DFT results

RPBE ΔSCF on r²SCAN+rVV10 geometries run on adsorbate-free W(110), surface W atom (bonded to 10 W, and to C of the adsorbate; 0.1 Å above the adsorbate-free surface's top heavy atom; one of 2 alike) beside intact adsorbed 3-hexyne, adsorption density 0.88 nm⁻² (remark: its lab check passed, but had no case like this) finished: core-level W 4f7/2 binding energy (from the Fermi level, calibrated to one measured line) = 31.34 eV, core-level W 4f7/2 binding-energy shift (relative to the substrate's own line) = -0.05 eV